{"compound": "InCu2Ga", "space_group": "P4/mmm", "method": "hybrid DFT (HSE06)", "computed E_gap [eV]": 0.00}
{"compound": "AgSn4", "space_group": "P4/nbm", "system": "(101) surface, 4.4 Å film", "method": "DFT (r2SCAN)", "remark": "doubtful", "density of states N(E) averaged over approximately EF ± 0.2 eV [states/eV per atom]": 0.361}